DFT results

formula  space group  functional  bulk modulus B0 [GPa]  measured
NaAlSnP2  Pnma, orthorhombic  r2SCAN+rVV10  48  -
ZnGeAs2  Pmc21  r2SCAN  69  -
In2TiO3  Pnma, orthorhombic  r2SCAN  35  -
BaTa8Se5  Cmmm, orthorhombic  r2SCAN  60  -
Be2GeSiBN5  C2  r2SCAN  247  -
AgNO3 phase II  -  r2SCAN+rVV10  44  bulk modulus 28.8 GPa
ordered GaGe0.5Si0.5Te  R3m, rhombohedral  r2SCAN+rVV10  34  -
CrSe2  Fd-3m  r2SCAN+rVV10  49  -
Ca2MgSi2  P4/mbm, tetragonal  r2SCAN  52  -
Hf4C3N  Pm-3m, cubic  r2SCAN  257  -
V3O4  I4_1md, tetragonal  r2SCAN+U  197  -
NaBaZnAlSe4  P4/nbm, tetragonal  r2SCAN+rVV10  43  -
ScPt  P6_3/mmc, hexagonal  r2SCAN  126  -
CeSi  I4_1/amd, tetragonal  r2SCAN  64  -
YZr2VO8  I-4  r2SCAN  179  -
MoTeO6  P2_1/c, monoclinic  r2SCAN+U  83  -